DFT results

Compound & Space group & Case & Functional & Remark & Hole mass (harmonic mean over directions) [m_e] \\
\hline
Si2GeO6 & C2, monoclinic & +2.4% biaxial strain in the (001) plane, other dimensions held & rev-vdW-DF2 & doubtful & 3.272 \\
Li3NO4 & Pnma & - & DFT (PBE) & doubtful & 4.308 \\